## isolated neutral Fe–Cu atom pair, putative electronic ground state
scalar-relativistic r²SCAN results
energy separation of the two lowest-lying electronic configurations found at an internuclear distance of 0.3 Å: 0.45 eV
energy separation of the two lowest-lying electronic configurations found at an internuclear distance of 0.35 Å: 0.91 eV
energy separation of the two lowest-lying electronic configurations found at an internuclear distance of 0.4 Å: 0.44 eV
energy separation of the two lowest-lying electronic configurations found at an internuclear distance of 0.45 Å: 0.40 eV
energy separation of the two lowest-lying electronic configurations found at an internuclear distance of 0.5 Å: 0.02 eV
energy separation of the two lowest-lying electronic configurations found at an internuclear distance of 0.6 Å: 0.48 eV

## an isolated pair of neutral Fe and Zr atoms, lowest electronic state found
scalar-relativistic r²SCAN results
energy separation of the two lowest-lying electronic configurations found at an internuclear distance of 1.3 Å: 0.72 eV
energy separation of the two lowest-lying electronic configurations found at an internuclear distance of 1.4 Å: 0.75 eV
energy separation of the two lowest-lying electronic configurations found at an internuclear distance of 1.5 Å: 0.83 eV
energy separation of the two lowest-lying electronic configurations found at an internuclear distance of 1.6 Å: 0.95 eV

## isolated neutral Ru–Te atom pair, putative electronic ground state
scalar-relativistic r²SCAN results
energy separation of the two lowest-lying electronic configurations found at an internuclear distance of 0.35 Å: 0.01 eV
energy separation of the two lowest-lying electronic configurations found at an internuclear distance of 0.45 Å: 0.21 eV
energy separation of the two lowest-lying electronic configurations found at an internuclear distance of 0.6 Å: 0.04 eV
energy separation of the two lowest-lying electronic configurations found at an internuclear distance of 0.7 Å: 0.42 eV
energy separation of the two lowest-lying electronic configurations found at an internuclear distance of 0.9 Å: 0.50 eV
energy separation of the two lowest-lying electronic configurations found at an internuclear distance of 1 Å: 0.36 eV

## an isolated pair of neutral V and Nb atoms, lowest electronic state found
scalar-relativistic r²SCAN results
energy separation of the two lowest-lying electronic configurations found at an internuclear distance of 0.35 Å: 0.64 eV
energy separation of the two lowest-lying electronic configurations found at an internuclear distance of 0.4 Å: 0.06 eV
energy separation of the two lowest-lying electronic configurations found at an internuclear distance of 0.45 Å: 0.65 eV
energy separation of the two lowest-lying electronic configurations found at an internuclear distance of 0.5 Å: 0.82 eV
energy separation of the two lowest-lying electronic configurations found at an internuclear distance of 0.7 Å: 0.97 eV
energy separation of the two lowest-lying electronic configurations found at an internuclear distance of 0.8 Å: 0.79 eV

## an isolated pair of neutral Mo and Cd atoms, lowest electronic state found
scalar-relativistic r²SCAN results
energy separation of the two lowest-lying electronic configurations found at an internuclear distance of 0.4 Å: 0.06 eV
energy separation of the two lowest-lying electronic configurations found at an internuclear distance of 0.6 Å: 0.77 eV
energy separation of the two lowest-lying electronic configurations found at an internuclear distance of 0.7 Å: 0.31 eV
energy separation of the two lowest-lying electronic configurations found at an internuclear distance of 0.8 Å: 0.37 eV
energy separation of the two lowest-lying electronic configurations found at an internuclear distance of 0.9 Å: 0.67 eV
energy separation of the two lowest-lying electronic configurations found at an internuclear distance of 1 Å: 0.87 eV

## an isolated pair of neutral Ni atoms, lowest electronic state found
scalar-relativistic r²SCAN results
energy separation of the two lowest-lying electronic configurations found at an internuclear distance of 0.3 Å: 0.31 eV
energy separation of the two lowest-lying electronic configurations found at an internuclear distance of 0.45 Å: 0.15 eV
energy separation of the two lowest-lying electronic configurations found at an internuclear distance of 0.5 Å: 0.21 eV
energy separation of the two lowest-lying electronic configurations found at an internuclear distance of 0.6 Å: 0.45 eV
energy separation of the two lowest-lying electronic configurations found at an internuclear distance of 0.7 Å: 0.61 eV
energy separation of the two lowest-lying electronic configurations found at an internuclear distance of 0.8 Å: 0.70 eV

## isolated neutral Fe–Bi atom pair, putative electronic ground state
scalar-relativistic r²SCAN results
energy separation of the two lowest-lying electronic configurations found at an internuclear distance of 1.2 Å: 0.27 eV
energy separation of the two lowest-lying electronic configurations found at an internuclear distance of 1.3 Å: 0.09 eV
energy separation of the two lowest-lying electronic configurations found at an internuclear distance of 1.4 Å: 0.07 eV
energy separation of the two lowest-lying electronic configurations found at an internuclear distance of 1.5 Å: 0.04 eV
energy separation of the two lowest-lying electronic configurations found at an internuclear distance of 1.6 Å: 0.38 eV
energy separation of the two lowest-lying electronic configurations found at an internuclear distance of 1.8 Å: 0.08 eV

## system of two uncharged Zn atoms in free space, putative electronic ground state
scalar-relativistic r²SCAN results
energy separation of the two lowest-lying electronic configurations found at an internuclear distance of 0.25 Å: 0.12 eV
energy separation of the two lowest-lying electronic configurations found at an internuclear distance of 0.3 Å: 0.34 eV
energy separation of the two lowest-lying electronic configurations found at an internuclear distance of 0.35 Å: 0.32 eV
energy separation of the two lowest-lying electronic configurations found at an internuclear distance of 0.4 Å: 0.59 eV
energy separation of the two lowest-lying electronic configurations found at an internuclear distance of 0.45 Å: 0.12 eV
energy separation of the two lowest-lying electronic configurations found at an internuclear distance of 0.5 Å: 0.34 eV

## isolated neutral B–Hg atom pair, putative electronic ground state
scalar-relativistic r²SCAN results
energy separation of the two lowest-lying electronic configurations found at an internuclear distance of 0.9 Å: 0.93 eV
energy separation of the two lowest-lying electronic configurations found at an internuclear distance of 1 Å: 0.82 eV
energy separation of the two lowest-lying electronic configurations found at an internuclear distance of 1.1 Å: 0.70 eV
energy separation of the two lowest-lying electronic configurations found at an internuclear distance of 1.2 Å: 0.59 eV
energy separation of the two lowest-lying electronic configurations found at an internuclear distance of 1.3 Å: 0.52 eV
energy separation of the two lowest-lying electronic configurations found at an internuclear distance of 1.4 Å: 0.49 eV

## an isolated pair of neutral Mg and Cs atoms, lowest electronic state found
scalar-relativistic r²SCAN results
energy separation of the two lowest-lying electronic configurations found at an internuclear distance of 2 Å: 0.42 eV
energy separation of the two lowest-lying electronic configurations found at an internuclear distance of 2.2 Å: 0.59 eV
energy separation of the two lowest-lying electronic configurations found at an internuclear distance of 2.4 Å: 0.57 eV
energy separation of the two lowest-lying electronic configurations found at an internuclear distance of 2.6 Å: 0.43 eV
energy separation of the two lowest-lying electronic configurations found at an internuclear distance of 2.8 Å: 0.27 eV
energy separation of the two lowest-lying electronic configurations found at an internuclear distance of 3 Å: 0.10 eV

## isolated neutral Kr–Zr atom pair, putative electronic ground state
scalar-relativistic r²SCAN results
energy separation of the two lowest-lying electronic configurations found at an internuclear distance of 1 Å: 0.18 eV
energy separation of the two lowest-lying electronic configurations found at an internuclear distance of 1.1 Å: 0.36 eV
energy separation of the two lowest-lying electronic configurations found at an internuclear distance of 1.2 Å: 0.17 eV
energy separation of the two lowest-lying electronic configurations found at an internuclear distance of 1.3 Å: 0.70 eV
energy separation of the two lowest-lying electronic configurations found at an internuclear distance of 1.4 Å: 0.67 eV
energy separation of the two lowest-lying electronic configurations found at an internuclear distance of 1.5 Å: 0.41 eV

## an isolated pair of neutral Ne and Bi atoms, lowest electronic state found
scalar-relativistic r²SCAN results
energy separation of the two lowest-lying electronic configurations found at an internuclear distance of 0.4 Å: 0.77 eV
energy separation of the two lowest-lying electronic configurations found at an internuclear distance of 1.6 Å: 0.91 eV
energy separation of the two lowest-lying electronic configurations found at an internuclear distance of 1.8 Å: 0.47 eV
energy separation of the two lowest-lying electronic configurations found at an internuclear distance of 2 Å: 0.08 eV
energy separation of the two lowest-lying electronic configurations found at an internuclear distance of 2.2 Å: 0.58 eV
energy separation of the two lowest-lying electronic configurations found at an internuclear distance of 2.4 Å: 0.95 eV

## an isolated pair of neutral B and Cs atoms, lowest electronic state found
scalar-relativistic r²SCAN results
energy separation of the two lowest-lying electronic configurations found at an internuclear distance of 2.4 Å: 0.72 eV

## isolated neutral Cd–Ir atom pair, putative electronic ground state
scalar-relativistic r²SCAN results
energy separation of the two lowest-lying electronic configurations found at an internuclear distance of 0.4 Å: 0.04 eV
energy separation of the two lowest-lying electronic configurations found at an internuclear distance of 0.45 Å: 0.33 eV
energy separation of the two lowest-lying electronic configurations found at an internuclear distance of 0.8 Å: 0.94 eV
energy separation of the two lowest-lying electronic configurations found at an internuclear distance of 0.9 Å: 0.33 eV
energy separation of the two lowest-lying electronic configurations found at an internuclear distance of 1 Å: 0.12 eV
energy separation of the two lowest-lying electronic configurations found at an internuclear distance of 1.1 Å: 0.17 eV

## isolated neutral B–Ar atom pair, putative electronic ground state
scalar-relativistic r²SCAN results
energy separation of the two lowest-lying electronic configurations found at an internuclear distance of 0.25 Å: 0.29 eV
energy separation of the two lowest-lying electronic configurations found at an internuclear distance of 0.3 Å: 0.36 eV
energy separation of the two lowest-lying electronic configurations found at an internuclear distance of 0.35 Å: 0.67 eV
energy separation of the two lowest-lying electronic configurations found at an internuclear distance of 0.4 Å: 0.73 eV
energy separation of the two lowest-lying electronic configurations found at an internuclear distance of 0.45 Å: 0.58 eV
energy separation of the two lowest-lying electronic configurations found at an internuclear distance of 0.5 Å: 0.17 eV

## isolated neutral Cu–Y atom pair, putative electronic ground state
scalar-relativistic r²SCAN results
energy separation of the two lowest-lying electronic configurations found at an internuclear distance of 1 Å: 0.75 eV
energy separation of the two lowest-lying electronic configurations found at an internuclear distance of 1.1 Å: 0.70 eV
energy separation of the two lowest-lying electronic configurations found at an internuclear distance of 1.2 Å: 0.65 eV
energy separation of the two lowest-lying electronic configurations found at an internuclear distance of 1.3 Å: 0.57 eV
energy separation of the two lowest-lying electronic configurations found at an internuclear distance of 1.4 Å: 0.48 eV
energy separation of the two lowest-lying electronic configurations found at an internuclear distance of 1.5 Å: 0.36 eV